Calculated properties

trigonal Ga4N3P (space group No. 156) by PBE → DOS near E_F (about ±0.4 eV) 0.057 states/eV per atom
monoclinic indium aluminum phosphide InAl3P4 (space group No. 8) by GLLB-SC → conduction-band effective mass 0.41 mₑ
monoclinic indium aluminum nitride InAlN2 (space group No. 8) by PET-OMat-S (machine-learned potential) → V/N 13.1 Å³/atom
3C-silicon carbide (space group No. 216), (110)-oriented surface, 6.2 Å thick hydrogen-passivated film by HSE06@PBE → E_vac − E_VBM 5.77 eV
hexagonal titanium gallium arsenide Ti2GaAs3 (space group No. 187), P-on-As substitution (next to 3 Ga and 3 Ti), 1 in every 12 substituted by MACE-MPA-0 (machine-learned potential) → energy of substitution -0.32 eV
monoclinic titanium vanadium tin sulfide TiVSnS6 (space group No. 8), nanosheet, N = 2 layers by PBE+D3(BJ) → DOS near E_F (about ±0.2 eV) 0.382 states/eV per atom, DOS spin polarization near E_F 50.64 %, maximum spin magnetic moment on a single atom 0.743 μB
In5P2As3 (space group R3m), (11-20) surface, 4.2 Å film by PBEsol → mean nearest-neighbour distance 2.538 Å, slab thickness d between the centres of the outermost atoms 2.808 Å, minimum interatomic distance 2.482 Å
tetragonal Sr2H2BrCl (space group No. 99) by PBEsol+D3 → V/N 19.4 Å³/atom
tetragonal LaBiOSe2 (space group No. 129), (101)-oriented surface, 7.9 Å thick film by HSE06@PBE → E_vac − E_VBM 4.81 eV
tetragonal Al3As2Sb (space group No. 119) by SevenNet-l3i5 (machine-learned potential) → E_f -0.36 eV atom⁻¹
tetragonal sodium iridium oxide Na4IrO4 (space group No. 87), (001)-oriented surface, 7.0 Å thick film by MACE-MPA-0+D3(BJ) (machine-learned potential) → surface energy per unit area 0.78 J m⁻²
monoclinic WTi3Si3Ge (space group No. 6) by PBE → E_f -0.36 eV atom⁻¹